Simulation summary

| formula | symmetry | case | method | result |
|---|---|---|---|---|
| aluminum nitride (AlN) | - | gallium dopant on an aluminum site next to a calcium dopant on an aluminum site, charge 0, spin 1/2, about C1 symmetry, nucleus: N with 4 Al at 1.86 to 1.91 Å, 2.79 Å from the atom with the most spin | DD-PBE0 on HSE06 geometries | ¹⁴N Fermi contact hyperfine constant 3.64 MHz; ¹⁴N dipolar HFCC A_dip (A∥ = A_iso + 2A_dip) 3.14 MHz; ¹⁴N NQCC 0.10 MHz; integrated spin magnetization in the atom's Voronoi volume 0.054 electrons |
| gallium nitride (GaN) | - | lithium dopant on a gallium site next to a germanium dopant on a gallium site, charge 0, spin 1/2, about Cs symmetry, nucleus: N with 4 Ga at 1.95 Å, 2.99 Å from the atom with the most spin | DFT-HSE06 | ¹⁴N Fermi contact hyperfine constant 3.98 MHz; ¹⁴N dipolar HFCC A_dip (A∥ = A_iso + 2A_dip) 2.57 MHz; ¹⁴N NQCC 0.29 MHz; asymmetry parameter η 0.33; integrated spin magnetization in the atom's Voronoi volume 0.045 electrons; net s-electron spin within the atom's projector augmented-wave sphere 0.002 electrons |
| h-boron nitride | #194 | silicon dopant on a boron site next to a carbon dopant on a nitrogen site, at the measured lattice, charge +1, spin 1/2, about Cs symmetry, nucleus: N with 3 B at 1.43 to 1.46 Å, 3.21 Å from the atom with the most spin, mean of 2 alike | DFT-HSE06 | ¹⁴N Fermi contact hyperfine constant 1.71 MHz; ¹⁴N dipolar HFCC A_dip (A∥ = A_iso + 2A_dip) 0.94 MHz; ¹⁴N NQCC -0.20 MHz; asymmetry parameter η 0.46; integrated spin magnetization in the atom's Voronoi volume 0.015 electrons; net s-electron spin within the atom's projector augmented-wave sphere 0.001 electrons |